{"compound": "H-decorated V_O near the interface between the (100) face of orthorhombic Hf0.5Zr0.5O2 and amorphous SiO2", "system": "in the amorphous SiO2, 0.6 Å away from interface 1", "method": "r2SCAN", "remark": "one site in one model; shallow levels aren't counted; the passivant doesn't stay bonded at the defect; includes a wider rearrangement of the stack", "equilibrium defect charge state for EF at the orthorhombic Hf0.5Zr0.5O2 VBM [e]": 3, "stable charge state with the Fermi level at the CBM of orthorhombic Hf0.5Zr0.5O2 [e]": -1}
{"compound": "near-interface O vacancy complexed with 2 F atoms at o-Hf0.5Zr0.5O2(100)/a-Al2O3", "system": "in the amorphous Al2O3, 0.7 Å away from interface 1", "method": "HSE06", "remark": "one site in one model; shallow levels aren't counted", "equilibrium defect charge state for EF at the orthorhombic Hf0.5Zr0.5O2 VBM [e]": 2, "stable charge state with the Fermi level at the CBM of orthorhombic Hf0.5Zr0.5O2 [e]": 0.00}